DFT results

r2SCAN meta-GGA run on InMg2 [Pmmn, No. 59] finished: width of the photon-energy range with hyperbolic dispersion = 0.00 eV, mean imaginary dielectric constant ε₂ due to interband transitions at wavelengths of 800 to 2500 nm = 45
r2SCAN meta-GGA run on C15 Cr2Nb [Fd-3m, No. 227] finished: unscreened plasma energy of the conduction electrons = 4.04 eV, energy of the lowest-lying plasmon = 10.47 eV, αs (opaque sample) = 38 %, daylight transmittance of a 10 nm film = 8 %, mean imaginary dielectric constant ε₂ due to interband transitions at wavelengths of 800 to 2500 nm = 37
r²SCAN+rVV10 run on C9H14Br2N4 [P2_1/m, No. 11] finished: effective mass of electrons at an angle of 2° to the normal of the (100) plane = 3.1 m_0, effective electron mass in the b direction = 5.9 m_0, electron mass 2° off the c-axis = 15 m_0
r2SCAN meta-GGA run on Cl3H6O6Rb3Te [R-3c, No. 167] finished: first-neighbor distance r(H–O) = 0.98 angstrom, first-neighbor distance r(Te–O) = 1.93 angstrom, first-neighbor distance r(H–Cl) = 2.15 angstrom, first-neighbor distance r(Rb–O) = 3.01 angstrom
r²SCAN+U run on As2CuO6 [C2/m, No. 12] finished: magnetization M = 0.00 μ_B/atom
r2SCAN meta-GGA run on AuF6Ir [P-1, No. 2] finished: magnetization M = 0.25 μ_B/atom
r2SCAN meta-GGA run on Cr2HfPt9 [P4/mmm, No. 123] finished: number of electrons in occupied 5d states per Hf atom = 2.9, normalized first moment of the occupied Hf 5d projected density of states about EF = -3.95 eV, number of electrons in occupied 3d states per Cr atom = 4.9, normalized first moment of the occupied Cr 3d projected density of states about EF = -2.04 eV, number of electrons in occupied 5d states per Pt atom = 8.9, normalized first moment of the occupied Pt 5d projected density of states about EF = -3.64 eV
r2SCAN meta-GGA run on C3S6ScTa6 [C2/m, No. 12] finished: first-neighbor distance r(Ta–C) = 2.22 angstrom, first-neighbor distance r(Ta–S) = 2.53 angstrom, first-neighbor distance r(Sc–S) = 2.55 angstrom
r2SCAN meta-GGA run on MgPd6In3 [P21/m] finished: V/N = 16.5 Å^3/atom
r2SCAN meta-GGA run on MnSi3V12 [Pmmm, No. 47] finished: mean V Bader volume = 11.3 Å³, mean Mn Bader volume = 15.6 Å³, mean Si Bader volume = 17.6 Å³
r2SCAN meta-GGA run on L21 Ag2InTm finished: number of electrons in occupied 5d states per Tm atom = 2.3, normalized first moment of the occupied Tm 5d projected density of states about EF = -2.48 eV, number of electrons in occupied 4d states per Ag atom = 9.7, normalized first moment of the occupied Ag 4d projected density of states about EF = -5.37 eV, number of electrons in occupied 5s states per In atom = 1.2, normalized first moment of the occupied In 5s projected density of states about EF = -6.16 eV
r2SCAN meta-GGA run on Ni2Si3Ti [I4/mmm, No. 139] finished: mean imaginary dielectric constant ε₂ due to interband transitions at wavelengths of 800 to 2500 nm = 27
r²SCAN+rVV10 run on C20H40Ag2N2O6S8 [P-1, No. 2] finished: ΔE(VB1–VB2) = 0.06 eV
r2SCAN meta-GGA run on In5PdPtSr [Imm2, No. 44] finished: DOS at EF = 0.28 per eV per atom
r2SCAN meta-GGA run on Al3Pd12V [P4/mmm, No. 123] finished: mean Bader effective charge QB of V = 1.31 e, mean Bader effective charge QB of Pd = -0.54 e, mean Bader effective charge QB of Al = 1.72 e
r2SCAN meta-GGA run on Ni2Zn11 [I-43m] finished: Fermi-level DOS projected onto Ni 3d orbitals (per eV per Ni atom) = 0.14, Fermi-level DOS projected onto Zn 3d orbitals (per eV per Zn atom) = 0.003